{"compound": "SrTl (110)", "space_group": "Pm-3m", "system": "t_film = 11.4 Å", "method": "PBEsol", "E_surf [J/m^2]": 0.56}
{"compound": "stishovite (SiO2)", "system": "sodium replacing silicon, substitution level 1/16", "method": "r2SCAN", "a [angstrom]": 4.226, "lattice constant c [angstrom]": 2.698, "average of the 6 shortest interatomic distances from the doping site [angstrom]": 2.032, "volume change per atom [%]": 3.034}
{"compound": "Mg2Pd5Ag3Au2", "space_group": "Cm", "method": "r2SCAN", "electronic density of states near the Fermi level (within about 0.4 eV) [states/eV per atom]": 0.335, "formation energy referenced to the C2/m phases of Mg2Pd5Au5 and Mg2Pd5Ag5 [meV per atom]": -16.73}
{"compound": "Sc4Al3N7", "space_group": "C2/m", "system": "cadmium replacing aluminum (site 1 of 2), substitution level 1/9", "method": "PBEsol", "ΔE_sub [eV]": 5.10}
{"compound": "Ti2VSi3 (010)", "space_group": "Amm2", "system": "t_film = 3.7 Å", "method": "LDA", "net magnetic moment μ [μB per atom]": 0.00}
{"compound": "Al3PAs2 (010)", "space_group": "Imm2", "system": "t_film = 6.0 Å", "method": "PBEsol", "calculated Eg [eV]": 0.38}
{"compound": "Ti2GaN", "system": "(11-20) slab, about 9 Å thick, orientation given in the ordered crystal's axes, with hafnium in place of the outermost titanium", "method": "HSEsol", "remark": "doubtful: this k-mesh is coarse for a metal", "E_vac − EF [eV]": 3.37}
{"compound": "MgHg2SSe2", "space_group": "Cmc21", "system": "In substituting for Hg, 1 in 12", "method": "r2SCAN", "a [angstrom]": 12.82, "b lattice parameter [angstrom]": 7.386, "lattice constant c [angstrom]": 6.937, "average of the 4 shortest interatomic distances from the doping site [angstrom]": 2.603, "volume change per atom [%]": 0.908}
{"compound": "Sc3ZrSb2", "space_group": "P-4m2", "system": "neutral Zr interstitial, 24-atom cell, from the pure elements", "method": "vdW-DF3-opt2", "remark": "doubtful: it includes the strain energy of another functional's geometry", "formation enthalpy [eV]": 2.64}
{"compound": "Ti2NbAl3 (11-20)", "space_group": "P-3m1", "system": "t_film = 4.5 Å", "method": "SevenNet-l3i5 (machine-learned potential)", "E_surf [J/m^2]": 1.22}
{"compound": "AuAg3In", "space_group": "R3m", "system": "lead replacing indium, substitution level 1/7", "method": "BEEF-vdW", "remark": "doubtful: it includes the strain energy of another functional's geometry", "ΔE_sub [eV]": 0.35}
{"compound": "ordered Sr0.5Ca0.5BiO3", "space_group": "R3", "method": "PBEsol+D3", "remark": "doubtful: the cell and its end members may not have kept one structure", "formation energy referenced to the R-3 phases of SrBiO3 and CaBiO3 [meV per atom]": 3.084}
{"compound": "LuS2", "space_group": "C2/m", "method": "r2SCAN+D4", "cell volume per atom [Å^3/atom]": 21.4}
{"compound": "TaTiMo2Al12", "space_group": "Fmmm", "system": "silicon replacing aluminum (next to 8 Al and 4 Mo), substitution level 1/24", "method": "MACE-MPA-0 (machine-learned potential)", "ΔE_sub [eV]": 0.34}
{"compound": "AgCu4F8", "space_group": "C2/m", "system": "neutral copper monovacancy (site 1 of 2), calculated in a cell of 26 atoms", "method": "HISS", "net spin magnetic moment per cell [μ_B]": 7, "largest on-site spin moment [μ_B]": 0.865}
{"compound": "MoRh2", "space_group": "Pnma", "system": "(100) surface, 7.1 Å film", "method": "r2SCAN", "E_vac − EF [eV]": 4.69}
{"compound": "Ru7Rh5", "space_group": "P3m1", "method": "r2SCAN", "electronic density of states near the Fermi level (within about 0.4 eV) [states/eV per atom]": 1.005}
{"compound": "Ti2TaZn", "space_group": "P4/mmm", "method": "r2SCAN", "calculated Eg [eV]": 0.00}
{"compound": "stannite Cu2ZnSiTe4", "space_group": "I-42m", "system": "Ni substituting for Zn, 1 in 4", "method": "r2SCAN", "ΔE_sub [eV]": 1.00}
{"compound": "Cd3ZnS3Te", "space_group": "Cm", "system": "(010) surface, 8.3 Å film", "method": "r2SCAN", "E_surf [J/m^2]": 0.26}
{"compound": "trigonal BaSi2", "system": "calcium replacing barium, Ca doping level: 11.1%", "method": "r2SCAN", "a [angstrom]": 4.041, "lattice constant c [angstrom]": 5.348, "average of the 6 shortest interatomic distances from the doping site [angstrom]": 3.256, "volume change per atom [%]": -1.344}
{"compound": "ordered In0.25Al0.75P", "space_group": "P-4m2", "system": "neutral indium antisite on the aluminum site (site 1 of 4), 32-atom supercell, referenced to the pure elements", "method": "HSE06", "formation enthalpy [eV]": 0.87}
{"compound": "FeAlF6", "space_group": "P-31c", "system": "neutral aluminum monovacancy, calculated in a cell of 48 atoms", "method": "HSE06", "calculated largest Eg near the Fermi energy [eV]": 3.295, "calculated occupied-unoccupied gap [eV]": 0.076, "net spin magnetic moment per cell [μ_B]": 27, "largest on-site spin moment [μ_B]": 3.853}
{"compound": "TiCo2Al2", "space_group": "R3m", "method": "PBEsol", "compression modulus [GPa]": 142}
{"compound": "heazlewoodite-type Ni3Se2 (0001)", "system": "t_film = 19.0 Å", "method": "MACE-MPA-0 (machine-learned potential)", "E_surf [J/m^2]": 1.00}
{"compound": "HfPo", "space_group": "P63/mmc", "method": "PBEsol", "electronic density of states near the Fermi level (within about 0.4 eV) [states/eV per atom]": 0.411}
{"compound": "ordered In0.875Ga0.125P0.125As0.875", "space_group": "P1", "system": "neutral arsenic monovacancy (site 2 of 7), calculated in a cell of 32 atoms", "method": "vdW-DF-cx", "remark": "doubtful", "net spin magnetic moment per cell [μ_B]": 0.426, "largest on-site spin moment [μ_B]": 0.089}
{"compound": "K2TeI3Br", "space_group": "Fmm2", "method": "r2SCAN", "E_form [eV per atom]": -1.20}
{"compound": "RbLi2F3 (100)", "space_group": "Immm", "system": "t_film = 3.8 Å", "method": "HSE06", "E_surf [J/m^2]": 0.36}
{"compound": "La3Sb2S", "space_group": "P-3m1", "method": "PET-OMat-S (machine-learned potential)", "remark": "without LO-TO splitting", "top zone-centre optical mode [1/cm]": 205}
{"compound": "FePd6Au5 (010)", "space_group": "Cmmm", "system": "t_film = 11.9 Å", "method": "HSE06", "E_vac − EF [eV]": 5.14}
{"compound": "CaAu3Zn3", "space_group": "P63/m", "method": "LDA", "remark": "doubtful", "electronic density of states near the Fermi level (within about 0.4 eV) [states/eV per atom]": 0.253}